Simulation summary

Au₂CdGeSe₄ [Amm2, No. 38] by DFT (PBEsol) → electronic DOS in a window of about ±0.2 eV centered on the Fermi energy 0.427 states/eV per atom
Li3VO4 [I-42m] by DFT (PBEsol) → C33 95.65 GPa, C44 48.34 GPa, Poisson's ratio νH in the Hill approximation 0.278, isotropic aggregate VP 6.592 km s⁻¹, aggregate shear-wave velocity VS 3.656 km s⁻¹, Debye temperature from elastic constants 553.4 K
SiSeS [Pbcm], Pbcm order with 67% unlike pairs by r2SCAN+D3(BJ) → formation energy -0.65 eV per atom
intermetallic RuPtCuAl [F4̄3m, No. 216] by DFT (PBEsol) (remark: doubtful) → degree of spin polarisation around EF -4.48 %, largest local spin magnetic moment μ_spin 0.179 μ_B
intermetallic LaPtIn₄Ga₂ [P4/mmm, No. 123], -1.5% biaxial strain in the (001) plane by r2SCAN meta-GGA → electronic DOS in a window of about ±0.2 eV centered on the Fermi energy 0.254 states/eV per atom, energy relative to the unstrained structure 3.634 meV/atom, average in-plane stress (tensile positive) -1.728 GPa
SrSn₄Se₄S [Immm, No. 71] by PET-OMat-S (machine-learned potential) → volume 28.0 Å^3/atom
CaPt₂GeSi [P4/nmm, No. 129] by r2SCAN meta-GGA → volume 18.1 Å^3/atom
Bi2VAlO6 [P4/mmm] by r2SCAN meta-GGA → net magnetic moment μ 0.19 μB per atom
intermetallic Co₅PdPt₂ [R3m, No. 160], on the lattice of Co5PdNi2 by DFT (PBEsol) → net magnetic moment μ 1.06 μB per atom
calcium lead chloride Ca₂PbCl₆ [P3̄1m, No. 162] by r2SCAN meta-GGA (remark: doubtful: it includes the strain energy of another functional's geometry) → formation energy -2.25 eV per atom
AuHg2GaTe4 [I-4] by r2SCAN meta-GGA → bulk modulus B0 46 GPa
titanium cadmium phosphide Ti₆Cd₂P [P6̄2m, No. 189], on the lattice of Ti6Ga2P by MGGAC → electronic DOS in a window of about ±0.2 eV centered on the Fermi energy 1.280 states/eV per atom
Mg₂ZnBN₃ [P6₃/mmc, No. 194], -2.25% biaxial strain in the (0001) plane by r2SCAN meta-GGA → electron effective mass m* 0.25 m_e
intermetallic RuCo₅ [P6̄2m, No. 189] by HSE06 hybrid DFT → electronic DOS in a window of about ±0.2 eV centered on the Fermi energy 0.413 states/eV per atom, degree of spin polarisation around EF -62.87 %, largest local spin magnetic moment μ_spin 2.061 μ_B
In2GeS4 [I-4m2] by DFT (PBEsol) → volume 20.9 Å^3/atom
CsRb₃Cd₄O₂Se₄ [P1, No. 1] by HSE06 hybrid DFT → calculated energy band gap 2.42 eV
intermetallic Ti₃Pb [Pm3̄m, No. 221] by r2SCAN meta-GGA → electronic DOS in a window of about ±0.2 eV centered on the Fermi energy 1.313 states/eV per atom, Fermi velocity averaged over the Fermi surface 1.883 10⁵ m/s
Al₂PAs [Pmn2₁, No. 31] by GW (G0W0@HSE06) → calculated minimum vertical band gap 2.483 eV
potassium barium lead telluride K₂BaPb₂Te₄ [C2/m, No. 12] by AM05 → electron effective mass m* 0.19 m_e
Hg₄Zn₂S₃Te₃ [P3m1, No. 156], at 3 GPa by r2SCANh (remark: doubtful: the run may have ended in a false, metastable or unconverged electronic or spin state) → calculated minimum vertical band gap 0.279 eV
zirconium vanadium molybdenum nitride ZrVMo₂N₄ [P1̄, No. 2] by DFT (PBEsol) (remark: doubtful: the cells may differ in a second way, such as a distortion that only some of them made, so their differences needn't come from the stated change) → electronic DOS in a window of about ±0.4 eV centered on the Fermi energy 0.402 states/eV per atom, relative energy vs. the P2/m ordering with 44% heteroatomic pairs -12.55 meV/atom
intermetallic Y₂Zn₂Cu [C2/m, No. 12], on the lattice of La2Zn2Cu by r2SCAN meta-GGA → electronic DOS in a window of about ±0.2 eV centered on the Fermi energy 0.704 states/eV per atom, modulus of rigidity (Hill average) 21.12 GPa, aggregate Young's modulus Y (VRH) 53.56 GPa, Poisson's ratio νH in the Hill approximation 0.268, isotropic aggregate VP 3.535 km s⁻¹, aggregate shear-wave velocity VS 1.990 km s⁻¹
strontium rhodium fluoride SrRhF₆ [R3̄m, No. 166] by DFT (PBEsol) → volume 13.0 Å^3/atom
intermetallic Fe₂Co₂Ni [R3m, No. 160], -1.2% biaxial strain in the (0001) plane by DFT (PBEsol) (remark: doubtful) → net magnetic moment μ 1.65 μB per atom
MnGeSe₄ [C2/m, No. 12], spins alternating (010) planes by HSE06 hybrid DFT → largest local spin magnetic moment μ_spin 3.702 μ_B
chalcopyrite MgGeP₂, at 1.5 GPa by DFT (PBEsol) → volume 21.6 Å^3/atom
cobalt gallium germanide Co₂GaGe [Fm3̄m, No. 225] by BEEF-vdW (remark: without LO-TO splitting) → highest optical phonon frequency at Γ 209 1/cm
manganese copper iridium silicide Mn₃Cu₂IrSi₆ [C2/m, No. 12] by r2SCAN-L → volume 11.7 Å^3/atom
uranium iridium germanide UIr₂Ge₂ [I4/mmm, No. 139], +1% biaxial strain in the (001) plane by optB86b-vdW (remark: not the ground state) → electronic DOS in a window of about ±0.2 eV centered on the Fermi energy 1.590 states/eV per atom, degree of spin polarisation around EF 66.70 %, largest local spin magnetic moment μ_spin 2.022 μ_B
calcium lead iodide Ca₂PbI₆ [P3̄1m, No. 162] by r2SCAN+D3(BJ) → formation energy -1.74 eV per atom
TaW3S5Te3 [Pm] by r2SCAN+D3(BJ) → formation energy -0.69 eV per atom
lithium tantalum telluride LiTaTe₂ [P6₃/mmc, No. 194] by r2SCAN meta-GGA → hole effective mass mh* harmonically averaged over directions 0.793 m_e, modulus of rigidity (Hill average) 36.57 GPa, aggregate Young's modulus Y (VRH) 90.07 GPa, C11 119.0 GPa, C12 30.43 GPa